DFT results

AlBNP (P3m1); RPA@r²SCAN; ΔE_f -0.36 eV/atom
LaAlTeSe (Pm), -2.25% uniaxial strain along [010]; r²SCAN; energy difference ΔE with respect to the unstrained lattice 3.235 meV atom⁻¹; uniaxial tensile stress (negative in compression) -1.672 GPa
Al3B5N5P3 (P3m1, trigonal); rev-vdW-DF2; theoretical bandgap energy 0.00 eV
Hf3ZrO8 (I-42m, tetragonal), (001) biaxial strain, ε = +2%; r²SCAN; mean high-frequency relative permittivity 4.840; mean long-wavelength refractive index 2.200; Δn (n_e − n_o) -0.156
Sc4PdPt2Ga (R-3m); HISS; theoretical bandgap energy 0.00 eV
In3Al2GaN5As (Cm, monoclinic), -0.5% [010] uniaxial strain; MACE-MPA-0 (machine-learned potential); V/N 14.9 Å³ per atom
C10H18Br2N4S2Sn (P-1, triclinic); GAM (remark: doubtful); m_h* (harmonic average over directions) 4.810 mₑ
SrZrTeO6 (P312, trigonal), P = 9 GPa; TPSS; energy at which optical absorption first reaches 10 per micrometre 4.235 eV; reflectivity R(λ = 589 nm) 11.68 %; index of refraction at 589 nm 2.038; imaginary part of the refractive index at 589 nm 0.000; index of refraction at 193 nm 2.293; imaginary part of the refractive index at 193 nm 0.600
CaCoCu4O6 (Pmm2, orthorhombic); PBEsol; ΔE_f -1.02 eV/atom
Mg4CdTe5 (P3m1); LDA; theoretical bandgap energy 1.38 eV
SbBSe (R-3m, rhombohedral); HSEsol; theoretical bandgap energy 0.00 eV
Nb2Pd3Pt3 (Pmmm, orthorhombic); PBEsol; V/N 15.2 Å³ per atom
Ga2Al2B3N7 (R3m, rhombohedral); MACE-MPA-0 (machine-learned potential); K_0 237 GPa
V3NbCo2 (P4/mmm, tetragonal); PBEsol; lowest zone-center optical phonon frequency (negative if imaginary) 98.07 cm-1
CdIn2O4 (cadmium indium oxide) (R3m, rhombohedral); WC (remark: doubtful: it includes the strain energy of another functional's geometry); ΔE_f -1.50 eV/atom
CdSnZn2Te4 (I-4, tetragonal), (001) biaxial strain, ε = +1.5%; PBEsol; energy difference ΔE with respect to the unstrained lattice 1.411 meV atom⁻¹; average in-plane stress (tensile positive) 0.463 GPa
Rh5Ni (P-3m1, trigonal); PBEsol (remark: without LO-TO splitting); highest-frequency Γ mode without LO–TO splitting 271 cm-1
InGa6As5Bi2 (Imm2, orthorhombic), (001) biaxial strain, ε = +1.5%; r²SCAN; lattice parameter a 4.222 angstrom; unit-cell parameter b 4.254 angstrom; unit-cell edge length c 41.14 angstrom; ρ_calc 5.959 g/cc; average nearest-neighbor distance ⟨d_NN⟩ 2.555 angstrom; shortest center-to-vertex distance in the As coordination polyhedron 2.505 angstrom
CSe2 (carbon diselenide) (R-3m, rhombohedral); r²SCAN+D3(BJ); V/N 30.0 Å³ per atom
ZrCd2Sb (I-4m2); LDA (remark: doubtful: it includes the strain energy of another functional's geometry); ΔE_f -0.23 eV/atom
ScPd8 (I4/mmm); SevenNet-0 (machine-learned potential); single-crystal elastic constant C44 51.85 GPa; Poisson's ratio (Voigt–Reuss–Hill average) 0.396; v_L (polycrystal) 4.290 km/s; polycrystalline transverse sound velocity 1.784 km/s; elastic Debye temperature θ_D 239.7 K
Fe3PdNi12 (P4/mmm, tetragonal), +3% shear deformation between [001] and [110]; PBEsol; density of electronic states g(E) within roughly 0.4 eV on either side of the Fermi level 0.998 states/eV per atom; spin polarization P close to the Fermi level -53.42 %; largest on-site spin moment 2.833 μ_B; energy difference ΔE with respect to the unstrained lattice 4.367 meV atom⁻¹; shear stress 4.273 GPa
ZrCrIr6 (P4/mmm); MS0 (remark: doubtful: it includes the strain energy of another functional's geometry); ΔE_f -0.43 eV/atom
LaAg2InO2Se2 (P4mm, tetragonal); PBEsol; lowest zone-center optical phonon frequency (negative if imaginary) -49.34 cm-1
HfTi3Sn2 (P3m1, trigonal); PBEsol; V/N 18.5 Å³ per atom
Co3Pt5 (P4/mmm, tetragonal); EAM (force field) (remark: without LO-TO splitting); highest-frequency Γ mode without LO–TO splitting 240 cm-1
Ti4Se3Te5, atomically thin sheet; r²SCAN+rVV10; density of electronic states g(E) within roughly 0.2 eV on either side of the Fermi level 0.364 states/eV per atom
CuAuSn (I4/mmm, tetragonal), +2.4% [100] uniaxial strain; SevenNet-l3i5 (machine-learned potential); energy difference ΔE with respect to the unstrained lattice 1.910 meV atom⁻¹; uniaxial tensile stress (negative in compression) 1.371 GPa
CsGaCl3 (Pm-3m, cubic); LDA; lowest zone-center optical phonon frequency (negative if imaginary) 61.68 cm-1
V3PbC (Cmcm, orthorhombic); r²SCAN; longest C bond length in the first coordination shell 2.020 angstrom
SrMoO4 (I4/mcm); vdW-DF (remark: doubtful); m_h* (harmonic average over directions) 1.733 mₑ
La2BiO2 (I4/mmm); RPA@r²SCAN; ΔE_f -2.81 eV/atom